* CaNi4Si2Sr (P-6m2, #187): r²SCAN CIE L* 74, CIELAB red-green coordinate a* 1, CIE b* -2, C* 2
* Pd9Sc2Ta (P4/mmm, #123): r²SCAN CIE L* 83, CIELAB red-green coordinate a* 1, CIE b* 1, C* 1